binary-encounter-Bethe (BEB) theory on Hartree-Fock orbitals with an ωB97M-V threshold gives gaseous SiMe3(NHtBu) (name: (tert-butylamino)trimethylsilane) (remark: not checked against measurements) a total electron-impact ionization cross section Q_ion(10 eV) of 0.293 Å², a total electron-impact ionization cross section Q_ion(12 eV) of 0.705 Å², a total electron-impact ionization cross section Q_ion(15 eV) of 2.45 Å², a total electron-impact ionization cross section Q_ion(20 eV) of 8.02 Å², a total electron-impact ionization cross section Q_ion(30 eV) of 16.2 Å² and a total electron-impact ionization cross section Q_ion(50 eV) of 23.1 Å².
r²SCAN gives an O atom (bonded to 2 In and 1 Ga; 2.73 Å from the defect) at interstitial H (charge +1; as a hydroxyl; nearest metals Ga at 2.4 Å, In at 2.5 Å, Zn at 2.6 Å, In at 2.6 Å and Zn at 3.0 Å) in amorphous indium gallium zinc oxide with an atomic ratio of In:Ga:Zn = 2:1:1 (remark: not checked against measurements; a learned potential made the glass; without the cell's charged background, about 0.2 eV higher per unit of positive charge; with the core hole its sign may differ) an initial-state ΔBE(O 1s) vs. the O mean in the defect-free film of -0.22 eV and an initial-state O 1s core-level binding energy shift relative to the same atom in the defect-free structure of -0.05 eV.
HSE predicts that an O vacancy with added S near the interface of amorphous SiO2 on amorphous InGaZnO4 (model 2) (1.2 Å into the amorphous InGaZnO4 from interface 1) (remark: one site in one model; includes a wider rearrangement of the stack; its depth differs with its charge; this method missed its lab check) has a (+2/0) charge transition level above the a-InGaZnO4 VBM of 1.50 eV.
HSE06 on r²SCAN geometries predicts that an In atom (neighbours O at 2.08, 2.10, 2.14, 2.17 and 2.20 Å; nearest metal Ga at 3.04 Å; 5.9 Å from the defect) at an O vacancy holding one H (charge 0; as H on metal; the missing O was bonded to 1 In, 1 Ga and 1 Zn; nearest metals Ga at 1.8 Å, In at 2.0 Å, Zn at 2.5 Å, Zn at 2.8 Å and Ga at 3.6 Å) in am-InGaZnO4 (remark: not checked against measurements; a learned potential made the glass; it may ionize in a larger cell; this method's Ga and In couplings were 30 to 70% too small in two measured radicals; the isotropic part lacks core polarization; this form is never the stable one in HSE06) has a ¹¹⁵In isotropic hyperfine coupling constant of 91.0 MHz, a principal ¹¹⁵In hyperfine coupling constant of least magnitude of 90.0 MHz, an A_mid(¹¹⁵In) (hyperfine principal value of intermediate magnitude) of 90.0 MHz and a largest-magnitude principal value of the ¹¹⁵In hyperfine tensor of 94.0 MHz.
rev-vdW-DF2 predicts that the band of the antisymmetric deformation of CH3 bonded to C (mixed with the antisymmetric deformation of CH3 bonded to N; scissor of CH2 bonded to C and N; 8 modes per cell) at the reacting site after the step Hf(NEtMe)4 → Hf(NEtMe)3* + NEtMe* on bare Si(100), with buckled dimers (p(2×2)) (1.2 nm² cell) (remark: not checked against measurements; the product may have lower forms) has a per-cell infrared absorption intensity for light polarized normal to the surface of 1.5 km/mol.
r²SCAN ΔSCF on HSE06 geometries gives a Si atom (bonded to 3 N at 1.63 to 1.85 Å and 1 O at 1.69 Å; 1.6 Å from the defect's centre; 4.0 Å into the amorphous Si2N2O from the interface) at an N dangling bond (backed by two Si) (charge -1; 4.5 Å into the amorphous Si2N2O from the interface) in a stack of (001)Si/Si2N2O structure (remark: atoms' shifts narrowly missed their lab check; one small model of the interface; the frozen core made Si's shifts 12% too large in test molecules) a Si 2p core-level shift (CLS) referenced to the same atom in the defect-free cell of -1.53 eV.
HISS gives the O-site N dopant in a-Ga2O3 (on a threefold-coordinated O site with Ga neighbors at 1.83, 1.93 and 1.95 Å in the pristine host) (remark: a learned potential made the glass; not checked against measurements, and a related check on crystals missed; a single hole may be bound too weakly; one site in one model) a (1+/0) charge transition level below the CBM of 1.97 eV, a (0/1-) charge transition level below the CBM of 2.15 eV, a (1+/0) charge transition level above the VBM of 2.75 eV and a (0/1-) charge transition level above the VBM of 2.57 eV.
LDA predicts that wurtzite-phase ZnO in which sulfur occupies 4.17% of the anion positions (relaxed lattice, Zn48O46S2 simulation cell) (remark: not checked against measurements) has a static dielectric constant perpendicular to c at fixed strain of 9.48 and a clamped static relative permittivity along the c axis of 10.32.
r²SCAN+rVV10//rev-vdW-DF2 gives the reaction Al(C2H5)2(hfac)* → Al(C2H5)2* + hfac* on Al-terminated θ-CuAl2(001) (hfac: hexafluoroacetylacetonate) (remark: this method puts whole depositions too far uphill; the surface itself rearranges) a ΔE of reaction with adsorbates at infinite separation of 0.24 eV.
ωB97M-V//ωB97X-D3(BJ) predicts that the gas-phase dissociative electron attachment e⁻ + Hthd → (CH3)2CC(OH)CHC(O)C(CH3)3 + CH3⁻ (parent molecule: 2,2,6,6-tetramethyl-3,5-heptanedione (enol)) (remark: not checked against measurements) has a thermochemical reaction threshold ΔE(0 K) of 3.11 eV.
r²SCAN+rVV10 gives the reaction SiMe3(NMe2) → SiMe3* + NMe2* (opening one of the surface's Si-O bonds; SiMe3(NMe2) = (dimethylamino)trimethylsilane) on OCH3-terminated α-cristobalite SiO2(101) (4.9 OCH3/nm²) (simulation cell cross-section 1.63 nm²) a Bader charge of the reacting O atom at the transition state of -1.68 e and a Bader charge of the reacting N atom at the transition state of -1.48 e.
r²SCAN + harmonic transition-state theory gives oxygen hopping between interstitial positions in RuAl (Pm-3m) (at 1 bar O2, assuming a dilute solution and no compound formation) (remark: not checked against measurements; beyond the dilute limit, so only a formal value) a log₁₀[Φ/(atoms m⁻¹ s⁻¹)] at 100 °C of 7.5, a log₁₀[Φ/(atoms m⁻¹ s⁻¹)] at 400 °C of 12.2 and a log₁₀[Φ/(atoms m⁻¹ s⁻¹)] at 800 °C of 14.5.
PBEsol (partly with r²SCAN force constants) + T-matrix and Boltzmann transport predicts that the Ge_{In} defect in zinc-blende InAs (F-43m) (defects of charge +1, ignoring scattering from mobile carriers) (remark: the same calculation in r2SCAN missed its lab check on dopants that give free carriers; the defect's scattering is probably a little low; the host's gap nearly or wholly closes in this functional) has a lattice thermal conductivity at 300 K for a defect concentration of 1 × 10¹⁷ cm⁻³ of 20.8 W/mK, a lattice thermal conductivity κ_L (300 K, 1e18 defects/cm³) of 20.7 W/mK, a κ_ph (T = 300 K, n_def = 1 × 10¹⁹ cm⁻³) of 20.0 W/mK, a κ_latt(300 K) at a defect concentration of 1×10²⁰ cm⁻³ of 16.4 W/mK and a κ_L at 300 K with 1 × 10²¹ defects/cm³ of 9.64 W/mK.
r²SCAN+rVV10 predicts that tetragonal (P42/nmc) Hf0.5Zr0.5O2 with Al on 12.5% of the cation sites and compensating vacancies on 3.12% of the O sites (clamped to the polar phase's (001) plane at -2% biaxial strain, in its own lowest orientation, one quasi-random Hf14Zr14Al4O62 cell) (remark: the tetragonal cell is distorted, and is tetragonal only on average) has an average Born effective charge of Al of 3.17 e, an average Born effective charge of Hf of 5.16 e, an average Born effective charge of Zr of 5.24 e and an average Born effective charge of O of -2.55 e.
transition-state theory on r²SCAN+rVV10 gives the reaction Mo(CO)6 → Mo(CO)5* + CO* at a full inhibitor layer of thiophene (bound by thiophene → C4H4S*; 2.7 per nm²) on bare W(110) (1.48 nm² cell, gas at 10 Pa) (remark: not checked against measurements; from a constrained structure, not a true saddle; the top may be a constrained point on the way into the layer; with estimated vibrations) a log10 of the prefactor of the reaction from the adsorbed state in s⁻¹ at 250 °C of 10.4 and a common logarithm of the forward reaction rate coefficient (per second, from the adsorbed state) at 250 °C of 3.6.
ωB97M-V//ωB97X-D3(BJ) predicts that electron-impact ion-pair formation of Ge⁺ and Br⁻ from gas-phase GeBr (remark: not checked against measurements) has a thermochemical reaction threshold ΔE(0 K) of 7.85 eV.
r²SCAN gives Lu2ReC2 (Pnma) (r2SCAN-relaxed structure, b < a < c) a ρλ along the a axis at constant λ of 23.2 ×10⁻¹⁶ Ω m², a resistivity–mean free path product for transport along b, constant-λ approximation of 21.0 ×10⁻¹⁶ Ω m², a product of bulk resistivity and electron mean free path for current along c, with constant mean free path of 33.0 ×10⁻¹⁶ Ω m² and a ρ·λ (constant-MFP model, with ρ taken as 3/Tr σ) of 24.8 ×10⁻¹⁶ Ω m².
LDA on r²SCAN+rVV10 geometries gives a vacuum-separated ZrO2 (001) slab containing 2 cation planes and constructed from the non-centrosymmetric orthorhombic structure (space group Pca2_1) (c as polar axis, both surfaces F-substituted, each with 2 × (2 F for one O) per 27 Å², P+ and P− faces as cut) (remark: not checked against measurements; the film left that phase as it relaxed, and what it became depends on the search; rough, as the bare film leaves this phase) an energy of the exchange reaction between the bare film and HF, evolving H2O, per O replaced by 2 F (negative if exothermic) of -2.537 eV.
PBEsol + Boltzmann transport with a constant mean free path predicts that L12 ScPt3 (Pm-3m) (r2SCAN structure) (remark: the same calculation in r2SCAN missed its lab check) has an apparent carrier concentration from the magnitude of the mean Hall coefficient at 295 K of 2.29 ×10²² cm⁻³ and a Hall mobility μ_H at 295 K per nanometer of mean free path of 2.65 cm² V⁻¹ s⁻¹.
ωB97X-D3(BJ) predicts that gaseous TiF(NH2)⁺ (doublet, cation of: amidofluorotitanium) has a zero-point energy of 0.736 eV, a lowest harmonic frequency of 158 cm-1 and a highest ν_harm of 3583 cm-1.
optB88-vdW//rev-vdW-DF2 predicts that the reaction IrH(PF3)4(g) + 23/3 NH3(g) → Ir(s) + 23/6 N2(g) + 4 PH3(g) + 12 HF(g) (remark: this method missed its lab check, putting depositions too far uphill) has an E_elec(products) − E_elec(reactants) of 14.07 eV, a Gibbs reaction energy at 200 °C, all gases at 1 bar each of 4.68 eV, a Gibbs reaction energy at 300 °C, all gases at 1 bar each of 3.06 eV and a Gibbs reaction energy at 400 °C, all gases at 1 bar each of 1.42 eV.
GGA-PBEsol predicts that the bcc Mo(110) / MnP-type NiSi(010) junction (stacking from bottom to top, 12:3 coincidence cell, strain ≤ 1%, close-packed rows rotated by 22° from one crystal to the next) (remark: the same calculation in r2SCAN missed its lab check; an idealized interface) has a W_a for NiSi over Mo of 4.19 J/m².
r²SCAN gives a Zn atom (bonded to 4 O; 3.21 Å from the defect) at an O vacancy (charge +2; the missing O was bonded to 1 In, 1 Ga and 2 Zn; nearest metals In at 2.3 Å, Zn at 2.4 Å, Zn at 2.5 Å, Ga at 3.1 Å and Zn at 3.2 Å) in amorphous indium gallium zinc oxide with an atomic ratio of In:Ga:Zn = 4:1:1 (remark: not checked against measurements; a learned potential made the glass; includes a lasting rearrangement of the glass; without the cell's charged background, about 0.2 eV higher per unit of positive charge; with the core hole its sign may differ) an initial-state ΔBE(Zn 1s) vs. the Zn mean in the defect-free film of 0.19 eV and an initial-state Zn 1s core-level binding energy shift relative to the same atom in the defect-free structure of -0.01 eV.
transition-state theory on ωB97M-V//r²SCAN+rVV10 gives the reaction O-H* + MoO2Cl2 → O-MoO2Cl* + HCl at a full inhibitor layer of trimethoxy(propyl)silane (bound by Si(nPr)(OMe)3 + H* → SiC5H13O2* + CH4O; 1.6 per nm²) on amorphous Ta2O5 surface with an OH density of 4.7 nm⁻² (1.27 nm² supercell, gas pressure 10 Pa) (remark: not checked against measurements; one patch of a glass that a learned potential made; the slab has a lower form; with estimated vibrations) a log10(r_net / s⁻¹) per site at 250 °C, competing reactions neglected of 1.7, a log10(r_net / s⁻¹) per site at 400 °C, competing reactions neglected of 1.2 and a log10(r_net / s⁻¹) per site at 550 °C, competing reactions neglected of 0.9.
ωB97M-V/SMD//B3LYP-D4 with no outer waters gives the aqueous equilibrium [PbCl3]⁻ + Cl⁻ + H2O ⇌ [PbCl4(H2O)]²⁻ (remark: this method missed its lab check; the method's mean absolute error on like measurements is 8.1 log units) a decadic logarithm of the complexation constant at 25 °C of -4.5 and a standard reaction free energy ΔG° at 25 °C of 25.6 kJ mol⁻¹.
optB88-vdW//r²SCAN+rVV10 gives the reaction BuSH → SBu* + H* (by S-H scission; BuSH = butanethiol) on bare Rh(111) slab (simulation cell cross-section 0.99 nm²) (remark: r2SCAN+rVV10 missed its lab check on barriers; its electronic state is in doubt; r2SCAN+rVV10's magnetism here may be an artefact) an activation barrier from the adsorbed state of 0.16 eV and a ΔE_TS (vs. separated reactants) of -1.46 eV.
harmonic transition-state theory on optB88-vdW//rev-vdW-DF2 gives the reaction CH2CHC(CCH)CHC* + O* → CHCHC(CCH)CHC* + OH* on the Ru(10-15) surface (remark: the same calculation in rev-vdW-DF2 missed its lab check on barriers) a base-10 logarithm of the per-site forward rate constant in s⁻¹ at 200 °C and unit coverages of -4.7, a base-10 logarithm of the per-site forward rate constant in s⁻¹ at 300 °C and unit coverages of -1.6, a base-10 logarithm of the per-site forward rate constant in s⁻¹ at 400 °C and unit coverages of 0.7 and a log10 k_b (s⁻¹ per site, unit coverages) at 300 °C of 1.2.
rev-vdW-DF2//r²SCAN+rVV10 gives the etch step Cl2(g) → Cl (on the site's neighbour Ge and the site's own Ge) + Cl (on the site's own Ge), with the surface's Ge-Ge parted (the first reaction of Cl2 near the Ge-Si back bond of (*Ge)(*Si)GeCl2; once the site has reacted with 1 Cl2) on Si0.5Ge0.5(100)-2×1 with one Cl saturating the dangling bond of each dimer atom (at a site with one Ge that starts bonded to Cl at 2.18, Cl at 2.27, Si at 2.44 and Ge at 2.52 Å, 1.22 nm² cell) (remark: not checked against measurements; includes the strain of a crowded layer; one random arrangement of the alloy) an E_ads of the reactant (negative if bound) of -0.22 eV and a reaction energy ΔE_r (product relative to isolated reactants) of -1.69 eV.
HSE06+rVV10 on r²SCAN+rVV10 geometries gives Mo adatom on freestanding pristine 1H-MoS2 monolayer, biaxially stretched by 6% (remark: not checked against measurements; may not be converged; a trap on the path costs more to leave; assumes that the spin changes freely) a cross-layer diffusion barrier starting at the landing site of 0.22 eV.
ωB97M-V//ωB97X-D3(BJ) gives the gas-phase dissociative electron attachment e⁻ + MoO2Et → MoO2⁻ + C2H5 (remark: not checked against measurements) a thermochemical reaction threshold ΔE(0 K) of 1.01 eV.
HSE gives one H sitting in an O vacancy of amorphous In-Zn oxide having In:Zn = 1:1 (Fermi level at the conduction-band minimum, relative to ½O2 and ½H2) (remark: a learned potential made the glass; not checked against measurements; some of its traps are shallow in r2SCAN, and may ionise in a larger cell) a std. dev. of formation energy over sites, q = -1 of 0.75 eV.
r²SCAN gives hcp Os (22-43)[1-100] symmetric tilt grain boundary (remark: not checked against measurements) a reversible work of separation into plain, relaxed crystal faces of 5.72 J/m² and a bulk work of separation W_sep for the same planes as the GB of 8.40 J/m².